[r²SCAN] CaLaRh2N2 [P-4m2], (100) surface, ending in half a plane of CaLaN over Rh2N: surface relaxation Δz of the outer Ca atoms (relative to the slab center, outward positive) = -0.31 Å, surface relaxation Δz of the outer La atoms (relative to the slab center, outward positive) = -0.14 Å, surface relaxation Δz of the outer N atoms (relative to the slab center, outward positive) = 0.06 Å
[r²SCAN] (100) Bi2IrO6 surface [Pc, No. 7], outermost layer half a plane of O, subsurface Bi: electron work function = 4.86 eV